Calculated properties

## amorphous phase of WO3, reaction W-O + NH3 → W-NH2 + H-O of one molecule with one W-O bond, post-reaction structure for one scissile bond (1.94 Å, chosen for a low TS), attacked W center bound to 5 O, leaving-group O to 2 W at 105° to the scissile bond
r2SCAN+rVV10 results
remark: a learned potential made the glass; other bonds change too; its cells are open ones, with large voids
distance between the attacked W and the leaving O: 3.16 angstrom
distance between the attacked W and the N of the molecule: 1.96 angstrom
internuclear distance r from the transferred H to the N of the attacking molecule: 1.78 angstrom
distance d(O–H) between the leaving and transferred atoms: 1.00 angstrom